Relaxed structures from a DFT study of interstitial O near the interface of amorphous HfO2 on amorphous InGa3Zn2O8

They can include metastable forms and reference structures, such as a clean host or a free molecule. Learned potentials proposed many of the starting structures, and made any amorphous part.

A periodic cell (Ga60Hf80In20O321Zn40), relaxed in HSE06:
521
Lattice="11 11 0 -11 11 0 0 0 25.96" pbc="T T T"
Ga 0.838 4.826 0.122
O -4.911 8.427 0.135
O -2.773 12.548 0.141
Ga 0.882 15.87 0.197
O 0.625 1.352 0.42
Ga 1.815 9.329 0.542
O 0.664 12.37 0.454
Ga -9.239 9.419 0.58
O 4.494 5.726 0.711
O -6.777 11.001 0.701
O 4.296 10.982 0.658
O 4.464 16.759 0.739
O 0.576 7.984 0.768
O -0.784 5.821 0.881
O 3.465 8.446 0.884
O -7.644 8.464 0.942
O 0.414 19.169 0.891
Zn 4.746 12.893 0.991
O -0.728 16.875 0.964
In -1.252 2.454 1.111
Zn -6.266 12.866 1.111
O 7.695 10.011 1.248
In -1.161 13.463 1.196
O -3.242 9.89 1.276
O 1.795 5.466 1.622
O -3.793 16.768 1.59
O -3.828 5.874 1.678
Zn 7.047 7.903 1.739
Zn -3.674 11.761 1.726
Zn 7.282 11.88 1.673
O 1.802 16.545 1.694
Zn -3.936 7.96 1.833
In -1.184 9.802 1.838
In 9.743 9.804 1.841
O 1.055 10.322 1.942
O -9.971 10.399 1.992
Zn 5.681 15.595 2.025
Ga -6.513 9.751 2.087
Ga 4.506 9.762 2.085
O 6.196 13.628 2.134
Zn -5.319 15.584 2.057
Ga 0.495 6.739 2.226
Ga -9.62 12.298 2.176
Ga 1.43 12.265 2.179
O 3.166 13.01 2.217
O -4.818 13.645 2.183
O -7.879 13.031 2.251
Ga 0.485 17.799 2.284
O -2.06 18.791 2.34
O 0.559 3.017 2.421
In 3.449 6.758 2.408
O -1.951 7.754 2.361
O -2.127 3.732 2.54
Ga -2.122 5.616 2.518
O -1.635 11.83 2.513
O 9.334 11.859 2.471
O 0.622 14.037 2.452
Ga -2.12 16.617 2.518
In 3.437 17.765 2.493
O -2.066 14.737 2.608
Zn 2.593 3.859 2.705
Zn 2.613 14.834 2.724
O 5.225 8.05 2.842
O -5.808 8.066 2.88
O -5.201 11.03 2.96
O 5.77 11.042 2.982
O 1.71 7.809 3.119
O 1.695 18.861 3.173
O 4.207 4.934 3.359
O 4.221 15.906 3.374
O -0.418 5.776 3.517
O 3.345 10.134 3.472
O -7.646 10.153 3.496
Zn -3.471 13.883 3.606
Zn 7.515 13.896 3.604
O -0.438 16.824 3.573
Ga 1.51 9.612 3.727
Ga -9.489 9.663 3.748
Zn -6.969 11.983 3.749
Zn 4.058 11.981 3.725
Ga 0.146 4.067 3.909
Ga 0.144 15.098 3.92
O -0.685 9.612 3.988
O -0.754 20.631 3.981
O -9.844 11.743 4.119
O 1.174 11.724 4.082
O -2.886 17.06 4.25
O -2.823 6.034 4.294
In -1.94 7.933 4.495
Ga -4.253 10.627 4.466
Ga 6.732 10.639 4.472
In -0.913 11.771 4.524
In 10.066 11.783 4.509
In -1.998 18.952 4.492
O 1.882 4.297 4.569
O 1.883 15.306 4.587
Ga -5.57 7.867 4.726
Ga 5.412 7.853 4.705
O -3.908 8.86 4.664
O 7.056 8.874 4.704
O 3.473 6.918 4.882
O 3.466 17.898 4.889
O -0.768 2.958 5.049
O -2.978 11.931 4.956
O 8.014 11.94 4.954
O -0.739 13.95 5.052
O -4.397 14.556 5.106
O 6.601 14.553 5.11
Ga 3.451 5.074 5.155
Ga 3.461 16.053 5.171
O -7.329 12.945 5.311
O 3.674 12.952 5.284
Ga -3.795 16.19 5.546
Ga -3.786 5.183 5.559
O 1.607 9.278 5.584
O 1.597 20.298 5.599
O -5.108 6.426 5.724
O 5.881 6.425 5.726
O -5.148 11.211 5.962
O 5.849 11.237 5.974
In -9.113 12.237 6.049
In 1.9 12.232 6.022
Ga 2.762 8.021 6.147
Ga 2.748 19.021 6.133
Zn -5.946 13.912 6.172
Zn 5.058 13.893 6.18
O -6.436 8.68 6.346
O 4.567 8.684 6.352
O -1.288 18.886 6.441
O -1.275 7.883 6.455
O -0.215 0.317 6.57
O -0.197 11.306 6.564
Zn 0.012 9.3 6.69
Zn -0.011 20.313 6.687
Ga -0.569 3.392 6.816
O 4.055 4.534 6.83
Ga -3.576 12.081 6.76
Ga 7.433 12.091 6.765
Ga -0.551 14.389 6.816
O 4.073 15.525 6.844
Ga -6.271 10.366 7.113
Ga 4.734 10.37 7.114
O 1.033 2.632 7.334
O -0.467 5.138 7.297
O -3.06 5.177 7.279
O 1.047 13.616 7.323
O -0.456 16.133 7.301
O -3.047 16.181 7.255
Zn -5.343 7.219 7.424
Zn 5.654 7.234 7.419
O -7.981 10.991 7.397
O 3.018 10.988 7.386
O -1.925 2.321 7.585
Ga -1.884 6.603 7.626
O -4.691 13.307 7.565
O -1.914 13.319 7.575
O 6.314 13.311 7.582
Ga -1.877 17.604 7.617
O 2.042 7.415 7.719
O 2.049 18.415 7.714
O -2.705 10.752 7.784
O 8.291 10.754 7.791
O -3.596 7.639 8.227
O 7.399 7.637 8.233
Ga -1.101 11.642 8.19
Ga 9.895 11.641 8.204
Zn 0.921 5.882 8.284
Zn 0.928 16.886 8.285
O -5.225 10.389 8.604
O 5.771 10.386 8.611
In -3.32 3.601 8.687
O 0.41 9.784 8.665
In -3.317 14.601 8.66
O 0.406 20.798 8.664
Ga 4.206 4.668 8.765
Ga 4.206 15.663 8.78
O 4.54 6.648 8.893
O -6.453 6.654 8.899
Ga -3.558 9.404 8.851
Ga 7.442 9.405 8.856
Ga -8.806 10.332 8.912
Ga 2.197 10.322 8.901
Zn 1.77 2.664 9.035
Zn 1.787 13.639 9.02
O -0.807 6.885 9.22
Zn -5.537 12.537 9.18
Zn 5.476 12.525 9.19
O -7.233 13.879 9.155
O 3.776 13.866 9.157
O -0.802 17.895 9.205
Ga 2.846 7.377 9.457
O -4.985 15.632 9.545
Ga 2.852 18.386 9.451
O 2.362 5.455 9.606
O -7.546 9.174 9.59
O 3.453 9.164 9.583
O 6.009 15.632 9.571
O 2.38 16.455 9.6
Ga -0.278 8.675 10.015
O -9.05 11.78 9.972
O 1.958 11.763 9.971
O -1.097 11.982 10.02
O 9.893 11.984 10.033
Ga -0.277 19.689 10.014
O -2.055 9.314 10.121
O 8.946 9.312 10.126
O -3.825 13.054 10.075
O 7.172 13.059 10.108
In -4.685 6.634 10.204
In 6.325 6.633 10.188
O -2.133 15.158 10.425
O -2.142 4.159 10.453
O -4.581 8.822 10.475
O 6.426 8.826 10.48
O 1.336 7.814 10.611
O 1.338 18.827 10.596
Ga -1.451 5.862 10.689
Ga -6.134 9.884 10.674
Ga 4.862 9.875 10.671
Ga -1.444 16.865 10.669
O 1.103 3.15 10.767
O -6.175 11.703 10.771
O 4.833 11.694 10.779
O 1.131 14.138 10.752
Ga -2.696 11.935 10.993
Ga 8.307 11.943 11.025
Zn 0.48 11.433 11.12
Zn -10.521 11.46 11.133
O -2.86 6.856 11.174
In -7.687 12.994 11.207
In 3.32 12.987 11.202
O -2.854 17.848 11.167
Ga 1.827 4.799 11.417
Ga 1.853 15.793 11.405
Zn -3.753 14.477 11.546
Zn 7.243 14.482 11.577
O 3.517 4.012 11.703
O -0.04 5.325 11.717
Ga -3.053 8.808 11.671
Ga 7.952 8.806 11.675
O 3.548 15.008 11.698
O -0.016 16.322 11.668
O 0.089 9.586 11.846
O 0.1 20.608 11.848
O -5.911 6.663 11.885
O 5.09 6.66 11.862
In -0.715 14.143 12.006
In -0.722 3.155 12.066
O -3.33 10.689 12.179
O 7.704 10.686 12.215
O -6.468 9.375 12.39
O 4.517 9.357 12.379
Ga 4.719 5.05 12.524
Ga 1.135 8.022 12.501
O -2.626 13.099 12.474
O 8.363 13.107 12.514
Ga 4.73 16.048 12.547
Ga 1.142 19.04 12.484
O -0.015 1.295 12.819
O 2.102 6.311 12.838
O -0.003 12.29 12.798
O 2.119 17.325 12.81
O -8.191 11.947 12.918
O 2.825 11.943 12.919
O -4.791 15.089 12.956
O 6.243 15.131 13.002
Zn 5.692 8.047 13.182
Zn -5.299 8.058 13.19
O 1.266 3.714 13.349
O 1.289 14.729 13.311
O -0.401 7.403 13.435
O 7.597 8.237 13.357
O -3.395 8.254 13.363
O -0.405 18.408 13.378
Zn -0.597 10.41 13.456
Zn 10.394 10.423 13.464
Zn -7.54 10.231 13.622
Zn 3.454 10.21 13.621
O -1.287 15.203 13.776
Hf 0.254 16.526 13.842
O -1.297 4.202 13.852
Hf 0.255 5.515 13.903
Hf 1.564 1.929 14.113
O 2.109 8.609 14.058
Hf -3.59 11.795 14.059
Hf 7.423 11.804 14.102
Hf 1.564 12.946 14.073
O 2.109 19.62 14.053
O 4.303 5.241 14.37
O 4.308 16.235 14.392
Zn -2.067 7.483 14.532
Zn -2.089 18.437 14.511
Hf 3.18 6.921 14.72
O -2.073 10.679 14.687
O 8.944 10.692 14.731
O -5.278 13.005 14.702
O 5.737 13.038 14.731
Hf 3.186 17.925 14.7
O -6.067 7.928 14.97
O 4.917 7.943 14.961
O 0.546 10.792 15.046
Hf -5.264 15 15.029
O -10.435 10.83 15.051
Hf 5.759 15.024 15.068
O -4.855 10.609 15.27
O 6.123 10.624 15.268
O -2.535 13.132 15.283
O 1.662 16.679 15.339
O 1.668 5.671 15.394
O 8.47 13.135 15.358
O -7.69 10.577 15.523
O 3.312 10.568 15.517
O -7.972 13.422 15.503
O 3.025 13.433 15.481
O -3.674 16.053 15.548
O -0.932 16.953 15.577
O -3.654 5.048 15.655
O -0.904 5.932 15.656
O 0.392 13.208 15.712
O 0.387 2.235 15.754
Hf -1.87 15.077 15.768
Hf -1.839 4.079 15.857
Hf -9.416 9.457 16.135
Hf -1.059 11.848 16.06
Hf 9.957 11.863 16.107
Hf -6.373 11.968 16.125
Hf 4.583 11.991 16.103
O -3.061 18.896 16.134
O -3.017 7.888 16.163
Hf 1.577 9.458 16.16
Hf -4.818 8.85 16.42
Hf 6.156 8.862 16.424
O 2.706 7.682 16.605
O 2.715 18.673 16.587
O 0.005 8.104 16.734
O 0.002 19.113 16.671
O -5.576 14.935 17.01
O -0.048 15.132 17.011
Hf 0.674 17.205 17.04
O -0.033 4.107 17.116
Hf 0.694 6.2 17.117
Hf 1.814 13.991 17.115
O 5.405 14.967 17.061
Hf 1.841 2.989 17.155
O 5.471 7.184 17.53
O -0.909 10.38 17.461
O 10.133 10.381 17.473
O -5.49 7.188 17.57
O -5.015 12.23 17.618
O 5.905 12.195 17.62
O -2.567 15.284 17.672
Hf -1.868 19.501 17.703
O -2.548 4.267 17.782
Hf -4.152 5.595 17.843
Hf -1.857 8.485 17.758
O -1.48 12.855 17.794
Hf -4.156 16.637 17.768
O -1.459 1.824 17.893
O -6.058 9.735 17.873
O -3.51 9.678 17.897
O 7.494 9.712 17.878
O -8.824 10.048 17.895
O 2.188 10.108 17.877
O -7.47 12.864 17.876
O 3.469 12.892 17.878
O 2.195 4.825 18.026
O 4.958 9.689 17.952
O 2.156 15.823 17.985
Hf -7.3 8.083 18.429
Hf 3.671 8.081 18.447
O 1.099 1.739 18.53
O 1.019 12.771 18.499
O -2.757 17.864 18.636
O -2.767 6.831 18.722
Hf 5.235 13.819 18.806
Hf -5.701 13.857 18.807
Hf -0.952 14.676 18.848
O -0.241 16.793 18.87
Hf -0.943 3.641 18.951
O -0.247 5.74 18.954
O 1.648 7.485 18.994
O 1.682 18.529 18.98
Hf -4.559 10.945 19.186
Hf 6.368 10.916 19.205
Hf 10.046 11.374 19.245
Hf -0.895 11.46 19.188
Hf -8.305 11.475 19.269
Hf 2.609 11.532 19.331
O -4.98 15.812 19.368
O 6.137 15.686 19.484
O -0.86 19.469 19.509
O -0.861 8.383 19.558
O 3.841 17.404 19.614
O 3.836 6.471 19.692
O 6.867 13.066 19.802
Hf 1.794 5.597 19.938
O -4.076 13.146 19.851
Hf 1.773 16.631 19.887
O -6.36 11.947 19.992
O 4.559 11.946 20.003
O -7.69 9.417 20.094
O 3.234 9.405 20.099
O 0.77 10.73 20.08
O -2.601 10.806 20.077
O 8.325 10.788 20.099
O -10.225 10.789 20.163
O -2.164 15.577 20.194
O 0.767 3.844 20.319
O -1.148 13.115 20.314
O 0.676 14.949 20.331
O -1.108 2.036 20.433
O -2.085 4.52 20.411
O -6.851 14.447 20.403
O 4.139 14.45 20.422
Hf -1.538 17.541 20.407
Hf -1.543 6.523 20.476
Hf 0.955 8.764 20.53
Hf 0.986 19.776 20.485
O -4.851 9.748 20.838
O 6.103 9.752 20.934
Hf 4.79 5.313 21.141
O -8.631 12.521 21.126
O 2.223 12.641 21.164
Hf 4.689 16.323 21.179
O 0.423 17.831 21.237
O 0.402 6.745 21.298
Hf -3.203 14.241 21.298
Hf 7.462 14.316 21.257
O -2.995 18.685 21.26
O -2.903 7.751 21.372
Hf 0.562 2.218 21.498
Hf 0.396 13.454 21.659
O 2.649 16.643 21.714
O 2.68 5.559 21.755
Hf 8.062 9.613 21.781
Hf -2.916 9.699 21.793
Hf 4.349 9.025 21.861
Hf -6.563 9.086 21.884
O -0.659 9.522 21.918
Hf -6.871 12.984 21.943
O -4.291 15.899 21.907
O -0.776 20.459 21.902
O -4.415 4.981 22.009
O -5.76 7.193 21.959
O 5.294 7.158 22.019
Hf 4.097 13.005 21.985
O 2.286 19.486 22.134
O 2.284 8.405 22.15
O -1.793 16.831 22.433
O 4.171 10.952 22.516
O 6.137 13.209 22.511
O -1.562 14.051 22.506
O -6.59 11.009 22.577
O -3.655 12.43 22.602
O -4.797 13.334 22.591
O -1.944 5.842 22.713
O -2.381 2.802 22.867
O -6.701 14.904 22.879
O 4.174 14.985 22.898
Hf -3.732 17.639 22.913
Hf -3.867 6.778 22.955
Hf 1.634 17.815 23.044
O 0.498 3.404 23.088
Hf 1.637 6.73 23.066
O 0.402 0.902 23.221
O 0.78 14.607 23.243
O -4.163 8.835 23.302
O 0.374 12.01 23.317
O 7.206 8.666 23.477
O 8.625 10.75 23.46
O -2.273 10.52 23.592
Hf -0.402 21.138 23.701
Hf -1.311 4.271 23.76
Hf -0.259 10.138 23.758
Hf -1.195 15.465 23.813
O 0.352 8.179 23.955
O -6.839 8.928 24.035
O 4.284 8.911 24.012
O -7.845 12.677 23.979
O 0.332 19.235 23.979
O 3.19 12.71 24.063
O 3.113 6.317 24.398
Hf 7.059 13.287 24.397
O 3.07 17.341 24.39
O 0.275 5.76 24.47
O 5.805 5.911 24.454
O -5.238 6.041 24.48
Hf -7.047 10.855 24.601
Hf 3.939 10.851 24.554
Hf -3.993 13.055 24.645
O -3.006 14.864 24.595
O 0.357 16.856 24.551
Hf 1.269 2.107 24.671
O 6.077 11.349 24.672
Hf 1.314 13.2 24.716
O -2.487 17.525 24.725
Hf 4.125 4.456 24.751
Hf 4.114 15.498 24.778
O -2.98 4.119 24.926
O -2.771 7.296 24.878
O -4.832 11.161 24.878
O 1.92 10.291 24.954
O -9.068 10.375 25.001
Hf -3.458 9.606 25.124
Hf 7.469 9.942 25.108
Hf 4.655 7.418 25.328
O 2.305 3.792 25.414
Hf -0.805 7.361 25.37
Hf -6.485 7.463 25.396
O 5.42 14.058 25.422
Hf -0.821 18.382 25.405
O -0.352 3.461 25.479
O -5.655 13.945 25.474
O -1.448 20.412 25.459
O -1.257 9.456 25.593
O -0.339 14.538 25.552
O 2.369 14.821 25.582
Zn -3.733 5.67 25.75
Zn -3.722 16.324 25.699
O 8.194 12.449 25.879
O 6.285 8.375 25.951
